MgNaBr3 (Pnma, #62) | r²SCAN | net magnetic moment μ 0.0 Bohr magnetons per atom
Ga2PbO5 (P21/c, #14) | HSE | calculated bandgap 2.3 eV
Hf2O (P-3m1), (0001) surface | GGA-PBEsol | workfunction 4.2 eV
MoHfKCsN4 (P213, #198) | r²SCAN | average volume per atom 20 Å3/atom